{"formula": "alpha-Al₂O₃", "sg": "R3̄c, No. 167", "case": "Mg replacing Al paired with Cu in an interstitial position, charge +1, spin 1/2, about C1 symmetry, nucleus: O with 4 Al at 1.90 to 2.08 Å and 1 Cu at 2.09 Å, 2.09 Å from the atom with the most spin", "xc": "HSE06", "isotropic part of the ¹⁷O hyperfine tensor [MHz]": 4.06, "anisotropic part b of the ¹⁷O hyperfine interaction (A∥ = a_iso + 2b) [MHz]": -0.62, "oxygen-17 quadrupole coupling constant (QCC) [MHz]": 2.10, "quadrupole asymmetry parameter": 0.59, "local spin population from Voronoi analysis [electrons]": -0.004, "p contribution to the site's PAW-sphere spin magnetisation [electrons]": -0.002}
{"formula": "MoH2(EtCp)2 adsorbed on Mo(110) precovered with 9.1 CO per nm²", "case": "1.75 nm² cell", "xc": "rev-vdW-DF2", "remark": "an adsorbate's ring lies on the surface, and has nearly left its metal; an adsorbed state may be short-lived", "adsorbate net charge from Bader charge analysis [e]": -0.42, "work function change upon adsorption, ΔΦ [eV]": -1.29, "highest harmonic vibrational frequency of the adsorbate [cm^-1]": 3167}
{"formula": "5-layer WS₂ slab with the stacking sequence AbA BcB AbA CaC AcA", "case": "sites lettered from the bottom, anions in capitals", "xc": "optB86b-vdW", "remark": "not checked against measurements; this method probably binds layers somewhat too strongly", "interlayer binding energy per interface [meV Å⁻²]": 25.18}
{"formula": "Sn_Ga defect near the interface between amorphous Al₂O₃ and the amorphous InGaZnO₄ beneath it", "case": "0.4 Å into the amorphous InGaZnO4 from interface 2, at a site bonded to 5 O, Fermi level at the VBM of amorphous InGaZnO4, against grey Sn and α-Ga", "xc": "HSE06", "remark": "one site in one model; a hybrid's energy for a metal is a doubtful reference; not checked against measurements", "ΔEf, charge state +1 [eV]": -1.66}
{"formula": "non-crystalline In–Ga–Zn oxide with [In]:[Ga]:[Zn] = 10:1:1", "case": "O atom (bonded to 2 In and 1 Ga; to 3 In and 1 Ga without the defect; 3.09 Å from the defect) at interstitial H (charge -1; as a hydroxyl; nearest metals Ga at 2.7 Å, Zn at 2.7 Å, In at 2.8 Å, In at 3.0 Å and In at 3.2 Å)", "xc": "r²SCAN", "remark": "such values missed their lab check; a learned potential made the glass; it may ionize in a larger cell; metals trap two of the electrons, and in HSE06 such forms are almost never as stable as charge +1; includes a lasting rearrangement of the glass", "¹⁷O NMR quadrupolar coupling parameter C_Q [MHz]": 5.44, "η (EFG)": 0.43}
{"formula": "a bilayer of PtSSe (Se-Pt-S from the bottom) on H-MoTe2 in AbA CbA stacking", "case": "sites lettered from the bottom, anions in capitals, strained to a common lattice", "xc": "optB86b-vdW", "remark": "not checked against measurements; sensitive to the choice of valence shells", "stacking energy relative to AbA BaC [meV per unit cell]": 21.12, "vdW gap d_vdW (atomic plane to atomic plane) [Å]": 3.295}
{"formula": "bilayer of H-WSTe (S-W-Te from the bottom) in AbA BcB stacking", "case": "sites lettered from the bottom, anions in capitals", "xc": "rev-vdW-DF2", "remark": "not checked against measurements; rough, as the gap is nearly or fully closed; sensitive to the choice of valence shells", "vdW gap d_vdW (atomic plane to atomic plane) [Å]": 3.187}
{"formula": "the reaction MoO2Br2* → MoO2Br* + Br* on Si-terminated Mo3Si(110) precovered with 3.7 N(CH3)2 per nm²", "case": "1.35 nm² cell", "xc": "optB88-vdW//rev-vdW-DF2", "remark": "the same calculation in rev-vdW-DF2 missed its lab check on clean surfaces' barriers; the barrier may be too high, as the path starts above the reactants' lowest state; the layer rearranges into a higher form than its reference, and a lower one may exist; the search may have missed a lower arrangement of the layer", "ETS relative to the gas-phase reactant [eV]": -1.90, "change in transition-state energy from the clean surface, with both energies relative to the gas [eV]": 0.97}
{"formula": "Cl at the coincidence interface of Mo(110) with two sheets of graphene", "case": "substituting on the most compressed Mo site, one solute atom per 1.12 nm², matched at 16:22 surface cells, rotated by 6.2°, graphene strained by -0.1% and -2.6%", "xc": "r²SCAN+rVV10", "remark": "not checked against measurements; an idealized interface, with no sites tried inside the graphene; a lower, rearranged form isn't counted", "impurity segregation energy with respect to the substitutional position in bulk Mo (negative = attractive) [eV]": -2.20}
{"formula": "amorphous In-Ga-Zn oxide (In:Ga:Zn = 1:1:4)", "case": "O atom (neighbours Ga at 1.82 Å (which has 4 O), Zn at 1.98 Å (4 O), Zn at 1.99 Å (4 O); 2.93 Å from the defect) at an O vacancy with one H 3.8 Å away (charge -1; as H on metal; the missing O was bonded to 1 In, 1 Ga and 2 Zn; the metals nearest to the vacant site are Zn at 1.6 Å, In at 1.6 Å, Zn at 2.1 Å, Zn at 2.4 Å and Ga at 2.9 Å)", "xc": "HSE06 ΔSCF on r²SCAN geometries", "remark": "not checked against measurements; a learned potential made the glass; it may ionize in a larger cell; metals trap two of the electrons, and in HSE06 such forms are almost never as stable as charge +1; without the cell's charged background, about 0.2 eV higher per unit of positive charge", "XPS chemical shift ΔEb of the O 1s level relative to its mean in the defect-free film [eV]": 0.20}
{"formula": "MgZn3Se4", "sg": "P-43m", "case": "Ru on Mg's site, an ordered alloy", "xc": "HSE06", "zero-phonon energy for hole capture at a centre of charge -1 [eV]": 1.98, "structural relaxation energy after a defect of charge -1 captures a hole [eV]": 0.21, "average phonon energy for hole capture in charge state -1 [meV]": 23, "Huang–Rhys factor S (lower bound, hole capture, q = -1)": 9.0, "classical nonradiative hole-trapping barrier (defect charge -1 before capture) [eV]": 3.75, "free-to-bound emission peak (radiative hole capture, initial q = -1) [eV]": 1.77}
{"formula": "non-crystalline In–Ga–Zn oxide with [In]:[Ga]:[Zn] = 3:1:1", "case": "O atom (of a hydroxyl; neighbours Zn at 2.00 Å (which has 4 O), In at 2.24 Å (5 O), In at 2.52 Å (5 O); H at 0.992 Å; 0.99 Å from the defect) at an O vacancy holding two H (charge +2; as one H on metal and a hydroxyl; the missing O was bonded to 3 In and 1 Zn; nearest metals In at 2.1 Å, In at 2.2 Å, Zn at 2.7 Å, In at 2.7 Å and Zn at 2.9 Å)", "xc": "r²SCAN ΔSCF", "remark": "a learned potential made the glass; without the cell's charged background, about 0.2 eV higher per unit of positive charge", "XPS chemical shift ΔEb of the O 1s level relative to its mean in the defect-free film [eV]": 1.29}
{"formula": "2 Cl at a regular Si–Si bond near the interface of SiO₂ on Si(001) [model 2]", "case": "1.9 Å into the Si from interface 1", "xc": "HSE06", "remark": "one site in one model; its depth differs with its charge; not checked against measurements", "defect passivation energy with chemical potentials set by Cl₂ molecules (Fermi energy at Si midgap, negative if exothermic) [eV]": -1.36, "passivation reaction energy (negative if exothermic) from 2 HCl, releasing H2 (Fermi level at mid-gap of Si) [eV]": 0.60}
{"formula": "α-quartz SiO₂(0001) carrying 9.7 geminal silanols per nm² of surface", "case": "reaction O-H* + InMe3 → O-InMe2* + CH4 (first ligand exchange), 1.44 nm² cell", "xc": "transition-state theory on rev-vdW-DF2//r²SCAN+rVV10", "remark": "r2SCAN+rVV10 missed its lab check on barriers", "log10 of the rate coefficient in s⁻¹ for crossing the barrier out of the adsorbed state at 300 °C": 9.0, "log10 of the rate coefficient in s⁻¹ for crossing the barrier out of the adsorbed state at 400 °C": 9.5}
{"formula": "pristine monoclinic HfO₂(001)", "case": "surface Hf atom (bonded to 5 O, and to O of the adsorbate; 1.3 Å below the adsorbate-free surface's top heavy atom) beside intact adsorbed Mo(CO)6, coverage 0.95 per nm²", "xc": "r²SCAN ΔSCF on r²SCAN+rVV10 geometries", "remark": "its lab check passed, but had no case like this; the surface is metastable, as it has a lower form; a bond of the surface opens; less sure for a transition metal in a compound", "Hf 4f7/2 BE shift from the substrate signal [eV]": -0.09, "Hf 4f7/2 CLS in the initial-state approximation, relative to the substrate peak [eV]": -0.18, "final-state contribution to the Hf 4f7/2 core-level shift relative to the substrate peak [eV]": 0.09}
{"formula": "(101̄0) surface of GaN, capped with one F per top-layer Ga and one H per top-layer N, after removal of 2.0 N per nm² with 3 F put in place of each", "case": "reaction N(surface) + 3/2 F2(g) → 3 F(surface) + 1/2 N2(g), 0.99 nm² cell", "xc": "RPBE//r²SCAN+rVV10", "remark": "not checked against measurements; a rebuilt layer, which a real surface needn't reach", "cumulative average reaction energy up to this coverage, starting from zero [eV]": -7.91}
{"formula": "shorted metal-ferroelectric-metal structure of Pca2_1 Hf₀.₅Zr₀.₅O₂(001) with O-terminated RuO₂(100) as top and bottom electrodes", "case": "8 cation planes thick, ordered alloy, rutile RuO2 strained to fit the film, abrupt single-domain model, polarization counted from cubic fluorite, with 1/2 O removed for each outermost cation at its top interface, polarized toward the top interface, polarity named as it started, planes counted from the interface that the polarization points away from", "xc": "r²SCAN+rVV10", "remark": "not checked against measurements; the film didn't stay uniform, so its phase and any polarization are only the starting ones; the relaxation didn't fully converge; an electrode reconstructed", "cation–anion polar displacement along the film normal in cation plane 2 [Å]": -0.11, "cation–anion polar displacement along the film normal in cation plane 3 [Å]": -0.10, "cation–anion polar displacement along the film normal in cation plane 4 [Å]": -0.09, "cation–anion polar displacement along the film normal in cation plane 5 [Å]": -0.09, "cation–anion polar displacement along the film normal in cation plane 6 [Å]": -0.09, "cation–anion polar displacement along the film normal in cation plane 7 [Å]": -0.08}
{"formula": "polar orthorhombic (Pca21) ZrO2 with Ce on 12.5% of the cation sites", "case": "clamped to the polar phase's (111) plane at 0% biaxial strain, in its own lowest orientation, one quasi-random Zr28Ce4O64 cell", "xc": "HSE06 on r²SCAN+rVV10 geometries", "remark": "not checked against measurements", "energy relative to the polar orthorhombic Pca2_1 film [meV per formula unit]": 0.0}
{"formula": "Sn adatom on Ti(0001)", "xc": "RPBE", "remark": "the same calculation in r2SCAN+rVV10 missed its lab check on metal adatoms", "atomic adsorption energy with respect to the isolated atom (negative means binding) [eV]": -3.775}
{"formula": "zinc-blende SiC (3C, F-43m) with 6.25% Be substitution on the Si sublattice (3.0×10²¹ dopants/cm³)", "case": "periodic array of neutral dopants, at the undoped r2SCAN lattice, site symmetry -43m, no spin-orbit coupling", "xc": "r²SCAN", "remark": "not checked against measurements; another form is close in energy, and other methods may prefer it", "proportion of the CBM wavefunction residing on Be [%]": 1.1, "conduction band edge spin splitting (minority minus majority) [eV]": 0.004}
{"formula": "Zn_Al defect near the interface between amorphous Al₂O₃ and the amorphous In₃GaZn₂O₈ beneath it", "case": "0.3 Å into the amorphous Al2O3 from interface 1, at a site bonded to 4 O", "xc": "HSE06", "remark": "one site in one model", "net spin moment, q = +1 [μB]": 0.00, "Zn–O bond length, the shortest bond of the Zn atom, in charge state +1 [Å]": 1.843, "intrinsic atomic orbital charge, Zn atom, q = +1 [e]": 1.56}
{"formula": "bimolecular gas-phase exchange Ti(CH₃)Cl₃ + Zn(C₂H₅)₂ → Ti(C₂H₅)Cl₃ + Zn(C₂H₅)(CH₃)", "xc": "transition-state theory with Eckart tunneling on r²SCAN-D4//ωB97X-D3(BJ)", "remark": "not checked against measurements; a lower saddle may exist", "log₁₀[k∞(100 °C)/(cm³ molec⁻¹ s⁻¹)]": -19.3, "log₁₀[k∞(200 °C)/(cm³ molec⁻¹ s⁻¹)]": -18.7, "log₁₀[k∞(300 °C)/(cm³ molec⁻¹ s⁻¹)]": -18.2, "log₁₀[k∞(400 °C)/(cm³ molec⁻¹ s⁻¹)]": -17.9}
{"formula": "H-covered AlN(0001) with a 2×2 N-adatom reconstruction", "case": "reaction GeH4(g) + H* → GeH3* + H2(g) (exchange with a surface group; the molecule's H atom bonds to the surface group's H atom, and the rest of the molecule stays on the surface) at a surface N adatom, 1.00 nm² cell", "xc": "rev-vdW-DF2//r²SCAN+rVV10", "remark": "not checked against measurements; the product isn't quite the equation's", "reaction energy excluding product desorption (separated reactants to adsorbed products) [eV]": 2.13}
{"formula": "the reaction IrCp(CO)2* → Ir(cyclo[CCHCHCHCH])(CO)2* + H* on Ir(211) precovered with 7.7 NH per nm²", "case": "1.82 nm² cell", "xc": "harmonic transition-state theory on optB88-vdW//rev-vdW-DF2", "remark": "the same calculation in rev-vdW-DF2 missed its lab check on clean surfaces' barriers; may be too fast, as any rise to the separated fragments isn't counted", "log10 of the forward rate coefficient in s⁻¹ at 200 °C": 4.7, "log10 of the forward rate coefficient in s⁻¹ at 300 °C": 6.1, "log10 of the forward rate coefficient in s⁻¹ at 400 °C": 7.2, "log10 of the probability of reaction per impinging gas molecule at 300 °C, provided the layer does not block it": 0.0}
{"formula": "reaction Al(dmap)(CH3)* → Al(dmap)* + CH3* on Al/Ni-terminated NiAl(110) precovered with 3.2 Al(CH3) per nm²", "case": "0.94 nm² cell, dmap: 1-dimethylamino-2-propoxide", "xc": "optB88-vdW//rev-vdW-DF2", "remark": "the same calculation in rev-vdW-DF2 missed its lab check on clean surfaces' barriers", "forward activation barrier from the adsorbed reactant [eV]": 1.13, "reverse activation energy relative to the separately adsorbed products [eV]": 0.41, "change in transition-state energy from the clean surface, with both energies relative to the gas [eV]": -0.04}
{"formula": "NiCl₂(101̄4) plus one NiCl₂ unit", "case": "reaction Ni* + 2 Cl* + NMe3(g) → NiCl2(NMe3)(g) at the added Ni atom (originally bonded to 4 Cl), 1.44 nm² cell", "xc": "RPBE//r²SCAN+rVV10", "remark": "not checked against measurements; its electronic state is in doubt", "overall reaction energy per removed atom [eV]": -0.54}
{"formula": "beta-Ga₂O₃", "case": "Pd replacing Ga, charge -1, spin 1, on the Ga site with 6 O at a mean 2.00 Å, about Cs symmetry", "xc": "r²SCAN on HSE06 geometries", "total spin population on the Ga atoms [electrons]": 0.02, "total spin population on the O atoms [electrons]": 0.60, "total spin population on the Pd atoms [electrons]": 1.38}
{"formula": "PtAl", "sg": "P213", "case": "free-standing 1.22 nm thick (100) film, 10 atomic layers, both faces Al/Pt-terminated and cut 0.92 Å above the next Al/Pt layer, with 4.2 H atoms/nm² adsorbed in an ordered layer on the top face", "xc": "r²SCAN", "remark": "this method missed its lab check on elements' work functions", "(Φ_top + Φ_bottom)/2 [eV]": 4.71}
{"formula": "Ge(111) with a monolayer of H (one on each outermost Ge atom)", "case": "etch step (*Ge)GeH(OH)2 + HCl(g) → *GeH + GeHCl(OH)2(g) (HCl breaking the last Ge-Ge back bond), 1.25 nm² cell", "xc": "rev-vdW-DF2//r²SCAN+rVV10", "remark": "r2SCAN+rVV10 missed its lab check on barriers", "energy barrier from the adsorbed reactants to the transition state [eV]": 1.38, "transition-state energy relative to the separated reactants [eV]": 1.00, "reverse activation barrier with respect to the adsorbed final state [eV]": 1.31}
{"formula": "oxygen vacancy in amorphous In–Mg–O (In:Mg = 5:1)", "case": "mean over 11 sites with 3 In + 1 Mg around the O site", "xc": "HSE06", "remark": "a learned potential made the glass; probably too shallow; leaves out levels buried in the valence band; some of its traps are shallow in r2SCAN, and may ionise in a larger cell", "occupied Kohn–Sham defect level relative to the CBM, q = 0 [eV]": -0.66}
{"formula": "amorphous In-Ga oxide (In:Ga = 1:5)", "case": "O atom (bonded to 3 Ga; 2.33 Å from the defect) at an O vacancy holding one H (charge -1; as H on metal; the missing O was bonded to 4 Ga; nearest metals Ga at 1.4 Å, Ga at 1.8 Å, Ga at 2.3 Å, Ga at 2.5 Å and Ga at 3.3 Å)", "xc": "LAK on r²SCAN geometries", "remark": "such values missed their lab check; a learned potential made the glass; it may ionize in a larger cell; metals trap two of the electrons, and in HSE06 such forms are almost never as stable as charge +1; the sign means little, as η is near 1", "¹⁷O NMR quadrupolar coupling parameter C_Q [MHz]": -5.14}
{"formula": "gas-phase ligand exchange CpNi(allyl) + BCl₃ → CpNiCl + BCl₂CH₂CHCH₂", "xc": "CCSD(T)//ωB97X-D3(BJ)", "remark": "not checked against measurements; a large T1 diagnostic", "ΔrH(298 K) [kJ mol⁻¹]": 41.1}